DFT (PBEsol) predicts that the ScLiS2(11-20) surface (R-3m) (7.4 Å film) (remark: doubtful: it includes the strain energy of another functional's geometry) has a γ_surf of 0.89 J/m2.

DFT (PBE) predicts that the CoFe5(010) surface (Cmmm) (8.0 Å film) has a work function Φ of 4.82 eV.